First-principles data

Formula & Space group & System & Functional & Remark & Overall reaction energy per atom removed [eV] \\
\hline
crystalline TiO2 & I41/amd & etch reaction TiO2(s) + 4 HCOOH(g) → Ti(HCOO)4(g) + 2 H2O(g) & HSE06-D3(BJ)//r2SCAN+rVV10 & only r2SCAN+rVV10 has a lab check's verdict & 1.36 \\